DFT results

crystal  system  method  remark  E_vac − E_CBM(bulk) averaged over both faces [eV]
freestanding (111) film of cubic-phase CeO₂ (fluorite, space group Fm-3m) with a thickness of 5 cation layers  double-sided HF adsorption, 5 per side per 51 Å² cell  one-shot HSE06 on r2SCAN+rVV10 orbitals and geometries  not checked against measurements; some molecules are loosely bound and turn easily; sensitive to the arrangement of H; one-shot gaps come out too wide in this compound; the k-mesh can miss a band edge  4.14
free-standing HfO₂ slab (parent phase: antipolar orthorhombic Pbca, orientation: (210), cation layers: 8)  H₂O adsorbed on both surfaces at 3 per 73 Å² each, indexed to lattice parameters 10.0, 5.2 and 5.0 Å  one-shot HSE06 on r2SCAN+rVV10 orbitals and geometries  not checked against measurements; sensitive to the arrangement of H; the k-mesh can miss a band edge  1.33